Computed values

r2SCAN+rVV10 predicts that Na2Ba4O5 (P-3m1, no. 164) has a modulus of elasticity in shear of 37 GPa and a modulus of elasticity of 96 GPa.

r2SCAN+rVV10 predicts that Ca2GaSbO6 (R3, no. 146) has a mass density of 4.92 g/cm3, an energy above the lowest-energy combination of other phases of 34 meV atom⁻¹ and a crystal binding energy relative to isolated atoms of 5.26 eV atom⁻¹.